## W4Ru (I4/mmm), in the W4Ag lattice
DFT (PBEsol) results
electronic DOS in a window of about ±0.2 eV centered on the Fermi energy: 1.143 states/eV per atom
orientationally averaged unscreened plasma frequency: 5.885 eV
basal-plane Drude plasma energy ħω_p: 5.866 eV
Drude plasma frequency for light polarized along c: 5.923 eV
ρ × λ (directional average): 6.809 10⁻¹⁶ Ω m²
basal-plane ρλ: 6.804 10⁻¹⁶ Ω m²

## ZrTaSnS6 (P3m1), under 2 GPa pressure
HSE06+D3(BJ) results
electronic DOS in a window of about ±0.2 eV centered on the Fermi energy: 0.221 states/eV per atom

## K2TaRuO6 (Fm-3m)
BLYP results
remark: not the ground state
electronic DOS in a window of about ±0.2 eV centered on the Fermi energy: 0.453 states/eV per atom
spin polarization near E_F: 23.64 %
maximum atom-resolved spin moment: 0.809 μB

## Cd3PbSe4 (Pmmm)
r2SCAN meta-GGA results
electronic DOS in a window of about ±0.2 eV centered on the Fermi energy: 0.094 states/eV per atom